DFT results

A (110)-cut slab of Sc₂ZnGa (around 9 angstroms thick, outermost gallium swapped out for indium) was studied in DFT (PBEsol), where its mean distance to the nearest neighbour equals 2.846 Å, its height between the outermost atoms equals 7.235 Å and its distance from a replaced site to the nearest atom of the rest of the film equals 2.904 Å.
The (11-20) surface of VTa2NbC4 (space group R-3m) (6.2 Å film) was studied in r2SCAN meta-GGA, where its mean distance to the nearest neighbour equals 2.059 Å, its distance between the film's outermost nuclei equals 4.731 Å and its shortest distance between two atoms equals 1.934 Å.
Within DFT (PBEsol), a (101̄0)-cut slab of Ca₃Mg₃In₂Ga (ca. 14 Å thick, in the ordered crystal's own setting, outermost Ca sites occupied by Sr) is found to have a mean distance to the nearest neighbour of 3.007 Å, a height between the outermost atoms of 12.78 Å and a distance from a replaced site to the nearest atom of the rest of the film of 3.318 Å.
The (010) surface of V₅Ru₆Zn (space group Cmmm) (18.9 Å thick film) was studied in r2SCAN meta-GGA, where its mean distance to the nearest neighbour equals 2.522 Å, its distance between the film's outermost nuclei equals 17.12 Å and its shortest distance between two atoms equals 2.399 Å.
Within r2SCAN meta-GGA, the (110) surface of ScTiIrNi (space group F-43m) (10.9 Å film) is found to have a mean distance to the nearest neighbour of 2.591 Å, a distance between the film's outermost nuclei of 9.305 Å and a shortest distance between two atoms of 2.471 Å.
The (010) surface of MgY₃Ir₂RhZn₂ (space group Amm2) (12.3 Å thick film) was studied in r2SCAN meta-GGA, where its mean distance to the nearest neighbour equals 2.693 Å, its distance between the film's outermost nuclei equals 11.13 Å and its shortest distance between two atoms equals 2.544 Å.
Within r2SCAN meta-GGA, the (100) surface of PdNiP (space group P4/nmm) (14.3 Å thick film) is found to have a mean distance to the nearest neighbour of 2.253 Å, a distance between the film's outermost nuclei of 13.06 Å and a shortest distance between two atoms of 2.164 Å.
The (110) surface of TiVO₄ (space group C222₁) (4.6 Å thick film) was studied in r2SCAN meta-GGA, where its mean distance to the nearest neighbour equals 1.795 Å, its distance between the film's outermost nuclei equals 3.880 Å and its shortest distance between two atoms equals 1.759 Å.
Within DFT (PBEsol), the (100) surface of matlockite-type terbium oxychloride (3.9 Å thick film) is found to have a mean distance to the nearest neighbour of 2.377 Å, a distance between the film's outermost nuclei of 2.935 Å and a shortest distance between two atoms of 2.152 Å.
The (100) surface of Zr2AuGe2 (space group P4/mbm) (13.6 Å film) was studied in r2SCAN meta-GGA, where its mean distance to the nearest neighbour equals 2.622 Å, its distance between the film's outermost nuclei equals 12.28 Å and its shortest distance between two atoms equals 2.468 Å.
The (112̄0) surface of WMo₂Ru₃ (space group P6̄m2) (6.9 Å thick film) was studied in r2SCAN meta-GGA, where its mean distance to the nearest neighbour equals 2.590 Å, its distance between the film's outermost nuclei equals 5.299 Å and its shortest distance between two atoms equals 2.542 Å.
A (101̄0)-cut slab of Y₃PSe₂ (film thickness ~14 Å, {211}-oriented with respect to the parent cubic axes, Sc in place of the outermost Y) was studied in DFT (PBEsol), where its mean distance to the nearest neighbour equals 2.710 Å, its height between the outermost atoms equals 12.71 Å and its distance from a replaced site to the nearest atom of the rest of the film equals 2.527 Å.
Within r2SCAN meta-GGA, the (100) surface of WTi₃Mo₂C₆ (space group C2/m) (4.6 Å thick film) is found to have a mean distance to the nearest neighbour of 2.084 Å, a distance between the film's outermost nuclei of 3.155 Å and a shortest distance between two atoms of 2.039 Å.
Within DFT (PBEsol), a (100)-cut slab of YAuCuSi₂ (around 10 angstroms thick, outermost gold swapped out for silver) is found to have a mean distance to the nearest neighbour of 2.504 Å, a height between the outermost atoms of 8.497 Å and a distance from a replaced site to the nearest atom of the rest of the film of 2.468 Å.
The (110) surface of V2CoPd (space group P4/mmm) (3.7 Å film) was studied in r2SCAN meta-GGA, where its mean distance to the nearest neighbour equals 2.360 Å, its distance between the film's outermost nuclei equals 1.845 Å and its shortest distance between two atoms equals 2.275 Å.
Within r2SCAN meta-GGA, the (110) surface of IrCuAl₂ (space group Cmme) (8.6 Å thick film) is found to have a mean distance to the nearest neighbour of 2.505 Å, a distance between the film's outermost nuclei of 6.746 Å and a shortest distance between two atoms of 2.454 Å.
The (001) surface of Li2O (space group P42/mnm) (13.8 Å film) was studied in HSE06 hybrid DFT, where its mean distance to the nearest neighbour equals 1.844 Å, its distance between the film's outermost nuclei equals 12.05 Å and its shortest distance between two atoms equals 1.742 Å.
Within r2SCAN meta-GGA, the (112̄0) surface of HgGeS (space group P3m1) (8.9 Å thick film) is found to have a mean distance to the nearest neighbour of 2.492 Å, a distance between the film's outermost nuclei of 7.404 Å and a shortest distance between two atoms of 2.288 Å.
Within r2SCAN meta-GGA, the (110) surface of Pt₄Pd₄Zn (space group I4/mmm) (11.6 Å thick film) is found to have a mean distance to the nearest neighbour of 2.685 Å, a distance between the film's outermost nuclei of 9.654 Å and a shortest distance between two atoms of 2.658 Å.
A (010)-cut slab of CuP₄ (around 7 angstroms thick, outermost phosphorus swapped out for antimony) was studied in DFT (PBEsol), where its mean distance to the nearest neighbour equals 2.307 Å, its height between the outermost atoms equals 7.253 Å and its distance from a replaced site to the nearest atom of the rest of the film equals 2.535 Å.
The (010) surface of Sc₂CuGa₂ (space group C2/m) (4.1 Å thick film) was studied in r2SCAN meta-GGA, where its mean distance to the nearest neighbour equals 2.558 Å, its distance between the film's outermost nuclei equals 2.484 Å and its shortest distance between two atoms equals 2.427 Å.
Within r2SCAN+rVV10, a freestanding sheet of In₂ZrSe₃ (space group P2₁/m) (2-layer) is found to have a mean distance to the nearest neighbour of 2.769 Å, a height between the outermost atoms of 20.68 Å and a mean spacing of the layers of 10.58 Å.
The (112̄0) surface of HfTiN (space group P3m1) (12.4 Å thick film) was studied in r2SCAN meta-GGA, where its mean distance to the nearest neighbour equals 2.092 Å, its distance between the film's outermost nuclei equals 10.98 Å and its shortest distance between two atoms equals 1.936 Å.
The (010) surface of NiTi (space group Pnma) (6.1 Å thick film) was studied in r2SCAN meta-GGA, where its mean distance to the nearest neighbour equals 2.426 Å, its distance between the film's outermost nuclei equals 3.930 Å and its shortest distance between two atoms equals 2.385 Å.
The (101̄0) surface of TiRuP (space group P6̄2m) (21.5 Å thick film) was studied in r2SCAN meta-GGA, where its mean distance to the nearest neighbour equals 2.434 Å, its distance between the film's outermost nuclei equals 20.10 Å and its shortest distance between two atoms equals 2.344 Å.
Within r2SCAN meta-GGA, the (110) surface of PtAgO₂ (space group C2/m) (8.8 Å thick film) is found to have a mean distance to the nearest neighbour of 2.003 Å, a distance between the film's outermost nuclei of 7.980 Å and a shortest distance between two atoms of 1.890 Å.
Within HSE06 hybrid DFT, the (110) surface of ordered Mg₀.₅Cd₀.₅S₀.₅Se₀.₅ (space group P4/mmm) (13.6 Å thick film) is found to have a mean distance to the nearest neighbour of 2.652 Å, a distance between the film's outermost nuclei of 11.45 Å and a shortest distance between two atoms of 2.480 Å.
Within DFT (PBEsol), the (100) surface of IrCo₇Ni₂ (space group C2/m) (12.5 Å thick film) is found to have a mean distance to the nearest neighbour of 2.408 Å, a distance between the film's outermost nuclei of 11.09 Å and a shortest distance between two atoms of 2.369 Å.
The (100) surface of titanium monosulfide (space group I4₁md) (11.2 Å thick film) was studied in r2SCAN meta-GGA, where its mean distance to the nearest neighbour equals 2.424 Å, its distance between the film's outermost nuclei equals 9.934 Å and its shortest distance between two atoms equals 2.305 Å.
Within r2SCAN meta-GGA, the (101̄0) surface of ordered In₀.₅Ga₀.₅O (space group R3̄m) (5.2 Å thick film) is found to have a mean distance to the nearest neighbour of 1.904 Å, a distance between the film's outermost nuclei of 5.755 Å and a shortest distance between two atoms of 1.771 Å.
A freestanding sheet of tin dioxide (space group P3̄m1) (2-layer) was studied in r2SCAN+D3(BJ), where its mean distance to the nearest neighbour equals 2.094 Å, its height between the outermost atoms equals 6.566 Å and its mean spacing of the layers equals 4.578 Å.
Within DFT (PBEsol), a (110)-cut slab of TiCo₂Si (around 8 angstroms thick, outermost cobalt swapped out for iron) is found to have a mean distance to the nearest neighbour of 2.368 Å, a height between the outermost atoms of 6.182 Å and a distance from a replaced site to the nearest atom of the rest of the film of 2.270 Å.